Simulation summary

## rhombohedral BaSrBiAt (space group R3m)
DFT (PBEsol) results
elastic constant C13: 15.54 GPa
elastic constant C33: 27.65 GPa
elastic constant C44: 14.50 GPa
Poisson's ratio (Hill average): 0.268
longitudinal speed of sound in a polycrystal: 2.482 km/s
transverse speed of sound in a polycrystal: 1.398 km/s

## hexagonal YZn₃N₃ (space group P6₃/mmc)
DFT (PBEsol) results
elastic constant C13: 76.55 GPa
elastic constant C33: 286.5 GPa
elastic constant C44: 73.38 GPa
Poisson's ratio (Hill average): 0.264

## TaPt2 (space group I4/mmm)
DFT (PBEsol) results
elastic constant C13: 191.8 GPa
elastic constant C33: 499.8 GPa
elastic constant C44: 104.0 GPa
Poisson's ratio (Hill average): 0.378

## InAl4Sb5 (space group I-4m2)
DFT (PBEsol) results
elastic constant C13: 39.03 GPa
elastic constant C33: 75.55 GPa
elastic constant C44: 34.52 GPa
Poisson's ratio (Hill average): 0.276
Vickers hardness (empirical estimate): 4.092 GPa
longitudinal speed of sound in a polycrystal: 4.377 km/s